Calculated properties

We ran r2SCAN on HoAu<sub>2</sub>Si<sub>2</sub> [I4/mmm, tetragonal] and found that its electronic density of states N(E$_F$) with SO coupling is 0.23 per eV per atom.